- ScInO3 in R32: MACE-MPA-0+D3(BJ) (machine-learned potential) shear modulus (Hill average) 69.87 GPa, Young's modulus (Hill average) 183.9 GPa, elastic constant C11 278.0 GPa, elastic constant C12 140.1 GPa, elastic constant C13 111.2 GPa, elastic constant C33 229.7 GPa
- ordered Li₉Si₁.₅Ge₂.₅ in No. 156: PET-OMat-S (machine-learned potential) shear modulus (Hill average) 27.37 GPa, Young's modulus (Hill average) 65.61 GPa, highest zone-centre vibration of the computed cell 438.3 cm⁻¹, energy of mixing from Li9Ge4 and Li9Si4 in the P63/mmc structure 2.132 meV/atom, Poisson's ratio (Hill average) 0.198, longitudinal speed of sound in a polycrystal 5.524 km/s